monoclinic La₃Y₂LuSb₃P₃ (Cm)
functional: optB88-vdW
near-Fermi-level density of states (DOS, window half-width ≈ 0.4 eV): 0.200 states/eV per atom

hexagonal InVSe₂ (P6̄m2)
functional: DFT (r2SCAN)
near-Fermi-level density of states (DOS, window half-width ≈ 0.4 eV): 0.536 states/eV per atom

Nb3W3Mo3Mn2Fe (Imm2)
functional: rVV10
near-Fermi-level density of states (DOS, window half-width ≈ 0.4 eV): 0.689 states/eV per atom
spin polarisation of the electronic states near the Fermi level: 16.57 %
largest local spin magnetic moment μ_spin: 1.069 μ_B

cubic La₆SnSiC₂ (Fm3̄m)
functional: LAK
near-Fermi-level density of states (DOS, window half-width ≈ 0.4 eV): 0.500 states/eV per atom

Mg4Pt3AuAlGa (P1)
functional: r2SCAN+SOC
near-Fermi-level density of states (DOS, window half-width ≈ 0.4 eV): 0.300 states/eV per atom
energy of mixing ΔE_mix (reference states: Mg₄Pt₃AuGa₂ and Mg₄Pt₃AuAl₂, both in space group C2): -0.823 meV/atom

cubic Si₃As₄ (Fd3̄m)
functional: DFT (PBEsol)
near-Fermi-level density of states (DOS, window half-width ≈ 0.4 eV): 0.448 states/eV per atom

Pt3RhCu2Al6 (I4mm)
functional: N12
near-Fermi-level density of states (DOS, window half-width ≈ 0.4 eV): 0.342 states/eV per atom

orthorhombic SrMgPtSi₂ (F222)
functional: DFT (r2SCAN)
near-Fermi-level density of states (DOS, window half-width ≈ 0.4 eV): 0.329 states/eV per atom
maximum zone-centre vibrational frequency of the computational cell: 392.1 cm⁻¹

monoclinic GaAlIn₂As₄ (P2/m)
functional: DFT (LDA)
near-Fermi-level density of states (DOS, window half-width ≈ 0.4 eV): 0.403 states/eV per atom

TaNbW2Mo8 (P-1), -1.2% biaxial strain in the (100) plane
functional: r2SCAN+SOC
near-Fermi-level density of states (DOS, window half-width ≈ 0.4 eV): 0.471 states/eV per atom

tetragonal Pd₈TeS (P4̄)
functional: HSE12
near-Fermi-level density of states (DOS, window half-width ≈ 0.4 eV): 0.316 states/eV per atom
energy of mixing ΔE_mix (reference states: Pd₄S and Pd₄Te, both in space group P4̄21c): 6.080 meV/atom

Ca3YLu2Ni6 (Cmmm), on the lattice of Ca3YLu2Rh6
functional: DFT (LDA)
near-Fermi-level density of states (DOS, window half-width ≈ 0.4 eV): 0.600 states/eV per atom

orthorhombic TiFePt₂ (Fmmm)
functional: BEEF-vdW
near-Fermi-level density of states (DOS, window half-width ≈ 0.4 eV): 0.684 states/eV per atom
spin polarisation of the electronic states near the Fermi level: -40.62 %
largest local spin magnetic moment μ_spin: 2.695 μ_B

trigonal Nb₅RuCN₅ (P3m1)
functional: r2SCAN+rVV10
near-Fermi-level density of states (DOS, window half-width ≈ 0.4 eV): 0.522 states/eV per atom

L10 ZnPt (P4/mmm)
functional: TM
near-Fermi-level density of states (DOS, window half-width ≈ 0.4 eV): 0.216 states/eV per atom

CeNiGe3 (Fmm2)
functional: DFT (r2SCAN)
near-Fermi-level density of states (DOS, window half-width ≈ 0.4 eV): 0.764 states/eV per atom
spin polarisation of the electronic states near the Fermi level: 66.28 %
largest local spin magnetic moment μ_spin: 0.951 μ_B